Simulation summary

Sc4YN5(1 0 0) surface [I4/m, No. 87], 14.4 Å thick layer / PET-MAD-S 1.6+D3(BJ) (machine-learned potential) / specific surface energy 2.1 J/m²
Au6Sr2Ba(10-10) surface [P6/mmm, No. 191], 14.2 Å thick layer / PET-OMat-S (machine-learned potential) / specific surface energy 0.6 J/m²
CePdAl3 [I4mm], (100) surface, 6.4 Å film / MS-PBEl (remark: doubtful: it includes the strain energy of another functional's geometry) / specific surface energy 1.4 J/m²
U2RuC2 [I4/mmm], (001) surface, 18.5 Å film / DFT-LDA (remark: doubtful) / specific surface energy 2.4 J/m²
CsAsH [C2/m], (010) surface, 11.3 Å film / r2SCAN meta-GGA / specific surface energy 0.4 J/m²
Ga4Ba(1 0 0) surface [I4/mmm, No. 139], 13.6 Å thick layer / PET-MAD-S 1.6 (machine-learned potential) / specific surface energy 0.8 J/m²
BaAu5 [P6/mmm], (10-10) surface, 12.0 Å film / r2SCAN meta-GGA / specific surface energy 1.0 J/m²
LaTaO4 [I41/a], (101) surface, 14.6 Å film / vdW-DF-C09 (remark: doubtful: it includes the strain energy of another functional's geometry) / specific surface energy 1.3 J/m²
CsRbHOCl [Cm], (010) surface, 6.5 Å film / GGA-PBEsol / specific surface energy 0.3 J/m²
NbTa2Sc3C6(0 1 0) surface [C2/m, No. 12], 4.8 Å thick layer / HSE06 hybrid DFT (remark: doubtful: it includes the strain energy of another functional's geometry) / specific surface energy 3.7 J/m²
ThLi2K2S4(0 1 0) surface [C2/m, No. 12], 8.2 Å thick layer / r2SCAN+SOC (remark: doubtful: it includes the strain energy of another functional's geometry) / specific surface energy 0.8 J/m²
B19 MoRh [Pmma], (100) surface, 13.1 Å film / DFT-LDA (remark: doubtful: it includes the strain energy of another functional's geometry) / specific surface energy 2.8 J/m²
CdBa2P2(1 0 0) surface [Cmc21, No. 36], 6.7 Å thick layer / r2SCAN meta-GGA / specific surface energy 0.9 J/m²
NiLaGeN(1 0 0) surface [P4/nmm, No. 129], 7.6 Å thick layer / HSE06 hybrid DFT (remark: doubtful: it includes the strain energy of another functional's geometry) / specific surface energy 1.3 J/m²
Na5InO4 [Pmmn], (010) surface, 11.4 Å film / r2SCAN meta-GGA / specific surface energy 0.8 J/m²
AgCu [Cmmm], (001) surface, 9.6 Å film / PET-MAD-S 1.6 (machine-learned potential) / specific surface energy 1.4 J/m²
PuSb [Fm-3m], (001) surface, 6.1 Å film / GGA-PBEsol / specific surface energy 0.7 J/m²
Rb2N3I [P4/mbm], (100) surface, 6.2 Å film / HSE06 hybrid DFT / specific surface energy 0.1 J/m²
VCo6Ge6 [P6/mmm], (10-11) surface, 3.7 Å film / r2SCAN meta-GGA (remark: doubtful: it includes the strain energy of another functional's geometry) / specific surface energy 1.3 J/m²
palladium silicide (Pd2Si) [Fm-3m, No. 225], (1 1 1) facet, 13.1 Å thick layer / PET-OMat-S (machine-learned potential) / specific surface energy 1.0 J/m²
Sn2Pd3Sc2(11-20) surface [R3m, No. 160], 6.8 Å thick layer / r2SCAN meta-GGA / specific surface energy 1.3 J/m²
marcasite-type ruthenium dinitride(0 0 1) surface, 6.7 Å thick layer / optPBE-vdW / specific surface energy 1.6 J/m²
MoTi2Sb(1 1 0) surface [P4/mmm, No. 123], 4.8 Å thick layer / HSE06 hybrid DFT (remark: doubtful: it includes the strain energy of another functional's geometry) / specific surface energy 1.4 J/m²
Ag3Sn [I4/mmm], (100) surface, 6.3 Å film / DFT-LDA (remark: doubtful: it includes the strain energy of another functional's geometry) / specific surface energy 1.0 J/m²
Nb4Mo3Cr [P4/mmm], (110) surface, 11.2 Å film / HSE12 (remark: doubtful: it includes the strain energy of another functional's geometry) / specific surface energy 2.9 J/m²
SnAu3In(1 0 0) surface [Pmmn, No. 59], 3.7 Å thick layer / r2SCAN meta-GGA / specific surface energy 0.6 J/m²
NiPt4Co4(1 0 0) surface [I4/mmm, No. 139], 7.9 Å thick layer / PET-OMat-S (machine-learned potential) / specific surface energy 2.2 J/m²
CdZn3S4 [R3m], (11-20) surface, 5.8 Å film / DFT-LDA (remark: doubtful: it includes the strain energy of another functional's geometry) / specific surface energy 0.6 J/m²
Ag2Au7(10-10) surface [P-31m, No. 162], 8.6 Å thick layer / HSE06 hybrid DFT (remark: doubtful: it includes the strain energy of another functional's geometry) / specific surface energy 0.9 J/m²
arsenopyrite-type rhodium diphosphide(1 0 0) surface, 10.6 Å thick layer / r2SCAN meta-GGA / specific surface energy 1.2 J/m²
Ti5GeSb2(1 0 1) surface [I4/mcm, No. 140], 11.5 Å thick layer / BEEF-vdW (remark: doubtful: it includes the strain energy of another functional's geometry) / specific surface energy 1.5 J/m²
Ca2CrSbO6 [P21/c], (010) surface, 8.3 Å film / WC (remark: doubtful: it includes the strain energy of another functional's geometry) / specific surface energy 1.0 J/m²